DFT results

Compound, Symmetry, Case, Functional, Remark, Result
orthorhombic Ba5OSe4, No. 71, -, GGA-PBEsol, -, lowest optical phonon at the zone centre (negative if imaginary) -128.0 cm⁻¹; mean electronic relative permittivity 5.468; long-wavelength refractive index (mean over directions) 2.338
triclinic CsSeO4, No. 2, -, r²SCAN, -, lowest optical phonon at the zone centre (negative if imaginary) 40.19 cm⁻¹; mean electronic relative permittivity 2.513; long-wavelength refractive index (mean over directions) 1.585
tetragonal Ca2La4Sn2ON, No. 139, -, HSE, -, lowest optical phonon at the zone centre (negative if imaginary) 53.19 cm⁻¹
trigonal Pb2SnSSe2, No. 164, +1% biaxial strain in the (10-10) plane, PET-MAD-S 1.6 (machine-learned potential), -, lowest optical phonon at the zone centre (negative if imaginary) 24.21 cm⁻¹
tetragonal Mg2Sc2Si2O, No. 139, -, GGA-PBEsol, -, lowest optical phonon at the zone centre (negative if imaginary) 108.5 cm⁻¹
trigonal HfZr2SiC4, No. 156, -1.5% biaxial strain in the (11-20) plane, GGA-PBEsol, -, lowest optical phonon at the zone centre (negative if imaginary) 38.65 cm⁻¹
orthorhombic GaBiO4, No. 65, +4.5% shear strain between [100] and [001], GGA-PBEsol, doubtful, lowest optical phonon at the zone centre (negative if imaginary) 86.92 cm⁻¹
tetragonal ordered Rb0.5Li0.5GaS2, No. 82, -, HSE, -, lowest optical phonon at the zone centre (negative if imaginary) 62.25 cm⁻¹
tetragonal W8Hg, No. 139, on the lattice of Ta8Hg, GGA-PBEsol, -, lowest optical phonon at the zone centre (negative if imaginary) 28.18 cm⁻¹
rhombohedral LaZnAsO, No. 166, -, MACE-MPA-0 (machine-learned potential), -, lowest optical phonon at the zone centre (negative if imaginary) 62.23 cm⁻¹
In3GaAl2N6, P3m1, -, PET-OMAD-S (machine-learned potential), -, lowest optical phonon at the zone centre (negative if imaginary) 52.66 cm⁻¹
rhombohedral Ti3S3Se2Te, No. 146, at 1.5 GPa, r²SCAN+D3(BJ), -, lowest optical phonon at the zone centre (negative if imaginary) 106.5 cm⁻¹
rhombohedral BaPdZn2, No. 160, -, PET-OMAD-S (machine-learned potential), -, lowest optical phonon at the zone centre (negative if imaginary) 53.44 cm⁻¹
Ag2CO3, P21/m, +1.5% biaxial strain in the (010) plane, GGA-PBEsol, -, lowest optical phonon at the zone centre (negative if imaginary) 14.14 cm⁻¹
hexagonal PtSn, -, -, HSE, -, lowest optical phonon at the zone centre (negative if imaginary) 78.04 cm⁻¹
monoclinic K2ThSnS4, No. 10, on the lattice of Tl2ThSnS4, GGA-PBEsol, -, lowest optical phonon at the zone centre (negative if imaginary) 54.86 cm⁻¹; mean electronic relative permittivity 6.103; long-wavelength refractive index (mean over directions) 2.470
Y2ZrO3, I4/mmm, on the lattice of Y2ZrN3, HSE, -, lowest optical phonon at the zone centre (negative if imaginary) 113.4 cm⁻¹
Cs2KRbAu2P2, Pm, -, GGA-PBEsol, -, lowest optical phonon at the zone centre (negative if imaginary) 34.43 cm⁻¹
Y2C electride, -, +1.6% biaxial strain in the (0001) plane, HSE12s, -, lowest optical phonon at the zone centre (negative if imaginary) 126.7 cm⁻¹
rhombohedral ordered In0.25Al0.75P, No. 160, -, r²SCAN, -, lowest optical phonon at the zone centre (negative if imaginary) 60.85 cm⁻¹; mean lattice thermal conductivity at 300 K 38.00 W/(m K); lattice thermal conductivity across the c axis at 300 K 49.03 W/(m K); mean lattice thermal conductivity at 300 K with a single isotope of each element 38.09 W/(m K)
tetragonal La5YAu4Hg2, No. 107, -, r²SCAN, -, lowest optical phonon at the zone centre (negative if imaginary) 17.90 cm⁻¹
orthorhombic WGe5C6, No. 21, at 12 GPa, GFN1-xTB (tight binding), -, lowest optical phonon at the zone centre (negative if imaginary) 95.32 cm⁻¹
CdZn3S4, R3m, at 1.5 GPa, GGA-PBEsol, -, lowest optical phonon at the zone centre (negative if imaginary) 39.38 cm⁻¹; mean electronic relative permittivity 6.163; long-wavelength refractive index (mean over directions) 2.482; birefringence (extraordinary less ordinary index) 0.046
LaYOs2Ge2Si4, Amm2, -, GGA-PBEsol, -, lowest optical phonon at the zone centre (negative if imaginary) 91.40 cm⁻¹
Ge3S2Se, C2/c, -, r²SCAN, -, lowest optical phonon at the zone centre (negative if imaginary) -128.8 cm⁻¹
RuPdGa2, Fm-3m, -, HISS, -, lowest optical phonon at the zone centre (negative if imaginary) 173.6 cm⁻¹
tetragonal Li2ZnBr4, No. 111, -, GGA-PBEsol, -, lowest optical phonon at the zone centre (negative if imaginary) 47.57 cm⁻¹; mean electronic relative permittivity 3.173; long-wavelength refractive index (mean over directions) 1.781; birefringence (extraordinary less ordinary index) 0.004
cubic Be4Se3O, No. 215, -, GGA-PBEsol, -, lowest optical phonon at the zone centre (negative if imaginary) 143.8 cm⁻¹; mean electronic relative permittivity 6.194; long-wavelength refractive index (mean over directions) 2.489; birefringence (extraordinary less ordinary index) 0.000
trigonal Zr6CN5, No. 164, -, PET-OMat-S (machine-learned potential), -, lowest optical phonon at the zone centre (negative if imaginary) 86.47 cm⁻¹
tetragonal Y4AgCd, No. 123, -, GGA-PBEsol, -, lowest optical phonon at the zone centre (negative if imaginary) 60.41 cm⁻¹
tetragonal MgIrZn2, No. 139, -, r²SCAN, -, lowest optical phonon at the zone centre (negative if imaginary) 123.6 cm⁻¹
tetragonal BeCd4S5, No. 82, at 2 GPa, r²SCAN+D3(BJ), -, lowest optical phonon at the zone centre (negative if imaginary) 60.21 cm⁻¹; mean electronic relative permittivity 5.461; long-wavelength refractive index (mean over directions) 2.337; birefringence (extraordinary less ordinary index) 0.011